Simulation summary

Calculations on the etch step H(g) → H (on its neighbour Ge), with the surface's Ge-Ge parted (the first reaction of H• near the Ge-Ge back bond of (*Ge)2(*GeCl)GeCl) on mono-Cl-terminated Ge(100)-(2×1) (one Cl bonded to each dimer atom) (1.28 nm² supercell) with transition-state theory on HSE06-D3(BJ)//r²SCAN+rVV10 with a ωB97M-V cluster correction (remark: r2SCAN+rVV10 missed its lab check on barriers; a lower path may exist; another bond may react more easily; semilocal DFT tends to lower or remove radicals' barriers; the saddle may be that of another motion) yield a lg(r/s⁻¹) per free surface site at 25 °C, starting from the gas at a pressure of 1 Torr of 4.8, a lg(r/s⁻¹) per free surface site at 250 °C, starting from the gas at a pressure of 1 Torr of 5.1 and a lg(r/s⁻¹) per free surface site at 600 °C, starting from the gas at a pressure of 1 Torr of 5.3.
With transition-state theory on RPBE//r²SCAN+rVV10, we obtain for the etch step (*O)SiF3 + COF2(g) → *OCOF + SiF4(g) (COF2 breaking the last Si-O back bond; once the site has reacted with 1 HF) on α-quartz SiO2(0001) with 9.7 F per nm² (1.44 nm² cell) (remark: r2SCAN+rVV10 missed its lab check on barriers) a log10 of the rate of passage through the TS in s⁻¹ per free site from the gas-phase reactant at 1 Torr and 25 °C of -65.3, a log10 of the rate of passage through the TS in s⁻¹ per free site from the gas-phase reactant at 1 Torr and 250 °C of -37.7 and a log10 of the rate of passage through the TS in s⁻¹ per free site from the gas-phase reactant at 1 Torr and 600 °C of -22.8.
Calculations on the etch step (*Si)2(*SiH)Si(OH) + HF(g) → (*Si)(*SiH)SiF(OH) + *SiH (HF breaking the Si-Si back bond) on Si(100) 2×1 with each dimer OH-capped on one atom and H-capped on the other, the OH-capped atoms all on the same side of the row (1.18 nm² supercell) with transition-state theory on HSE06-D3(BJ)//r²SCAN+rVV10 (remark: r2SCAN+rVV10 missed its lab check on barriers) yield a lg(r/s⁻¹) per free surface site at 250 °C, starting from the gas at a pressure of 1 Torr of -9.2, a lg(r/s⁻¹) per free surface site at 600 °C, starting from the gas at a pressure of 1 Torr of -4.3, a log10 k (k in s⁻¹) at 25 °C, starting from the adsorbed state of -19.0, a log10 k (k in s⁻¹) at 250 °C, starting from the adsorbed state of -5.2 and a log10 k (k in s⁻¹) at 600 °C, starting from the adsorbed state of 2.2.
With transition-state theory on rev-vdW-DF2//r²SCAN+rVV10, we obtain for the etch step (*Si)2Ge(OH)2 + H2O(g) → (*Si)Ge(OH)3 + *SiH (H2O breaking the Ge-Si back bond; once the site has reacted with 1 H2O) on (100) surface of Si0.5Ge0.5 in the 2×1 reconstruction with one H at each end of every dimer (Ge center, neighbors before reaction O (1.79 Å), O (1.80 Å), Si (2.40 Å) and Si (2.41 Å), scission of the 2.41 Å bond, 1.22 nm² cell) (remark: r2SCAN+rVV10 missed its lab check on barriers; one random arrangement of the alloy) a log10 of the rate of passage through the TS in s⁻¹ per free site from the gas-phase reactant at 1 Torr and 25 °C of -18.2, a log10 of the rate of passage through the TS in s⁻¹ per free site from the gas-phase reactant at 1 Torr and 250 °C of -9.7, a log10 of the rate of passage through the TS in s⁻¹ per free site from the gas-phase reactant at 1 Torr and 600 °C of -5.0, a log₁₀ of the surface reaction rate constant k (s⁻¹) from the adsorbed state at 25 °C of -14.7, a log₁₀ of the surface reaction rate constant k (s⁻¹) from the adsorbed state at 250 °C of -3.2 and a log₁₀ of the surface reaction rate constant k (s⁻¹) from the adsorbed state at 600 °C of 2.9.
With transition-state theory on RPBE//r²SCAN+rVV10, we obtain for the etch step (*N)2(*NH)SiF + H2O(g) → (*N)2SiF(OH)···*NH2 (H2O adding across the Si-N back bond (to *NH)) on β-Si3N4(0001) with 6.0 NH2 and 6.0 NH per nm² (1.50 nm² cell) (remark: r2SCAN+rVV10 missed its lab check on barriers) a lg(r/s⁻¹) per free surface site at 25 °C, starting from the gas at a pressure of 1 Torr of -31.0, a lg(r/s⁻¹) per free surface site at 250 °C, starting from the gas at a pressure of 1 Torr of -17.1 and a lg(r/s⁻¹) per free surface site at 600 °C, starting from the gas at a pressure of 1 Torr of -9.5.
With transition-state theory on HSE06-D3(BJ)//r²SCAN+rVV10, we obtain for the reaction PH3(g) → PH2* + H* (dissociative adsorption; PH2 goes to the Al atom and H to the As atom) at two bonded surface atoms (bare Al and bare As) on clean AlAs(110) surface (1.36 nm² supercell) (remark: r2SCAN+rVV10 missed its lab check on barriers) a log rate (base 10, s⁻¹ per free site) with the gas at 1 Torr as the initial state, at 400 °C of 0.3, a log rate (base 10, s⁻¹ per free site) with the gas at 1 Torr as the initial state, at 550 °C of 0.7, a log rate (base 10, s⁻¹ per free site) with the gas at 1 Torr as the initial state, at 700 °C of 1.1, a log10 k (s⁻¹) for barrier crossing from the adsorbed state, 400 °C of 2.4, a log10 k (s⁻¹) for barrier crossing from the adsorbed state, 550 °C of 4.2 and a log10 k (s⁻¹) for barrier crossing from the adsorbed state, 700 °C of 5.5.
With transition-state theory on HSE06-D3(BJ)//r²SCAN+rVV10, we obtain for the reaction SiH4(g) → SiH3* + H* (dissociative adsorption) at two neighbouring top atoms (bare C and bare C) on 4H-SiC(000-1), otherwise H-terminated (0.98 nm² supercell) (remark: r2SCAN+rVV10 missed its lab check on barriers; a spin crossing wasn't calculated; its electronic state is in doubt) a log rate (base 10, s⁻¹ per free site) with the gas at 1 Torr as the initial state, at 1100 °C of 3.8, a log rate (base 10, s⁻¹ per free site) with the gas at 1 Torr as the initial state, at 1350 °C of 3.9 and a log rate (base 10, s⁻¹ per free site) with the gas at 1 Torr as the initial state, at 1600 °C of 3.9.
Calculations on the etch step CH3F(g) → CH3 (on 3 Ti) + F (on 3 Ti) (CH3F breaking its C-F bond) on bare Ti(0001) surface (1.19 nm² supercell) with transition-state theory on r²SCAN+rVV10 (remark: not checked against measurements; r2SCAN+rVV10's magnetism here may be an artefact) yield a lg(r/s⁻¹) per free surface site at 25 °C, starting from the gas at a pressure of 1 Torr of 4.1, a lg(r/s⁻¹) per free surface site at 250 °C, starting from the gas at a pressure of 1 Torr of 3.8, a lg(r/s⁻¹) per free surface site at 600 °C, starting from the gas at a pressure of 1 Torr of 3.9, a log10 k (k in s⁻¹) at 25 °C, starting from the adsorbed state of 8.0, a log10 k (k in s⁻¹) at 250 °C, starting from the adsorbed state of 10.2 and a log10 k (k in s⁻¹) at 600 °C, starting from the adsorbed state of 11.4.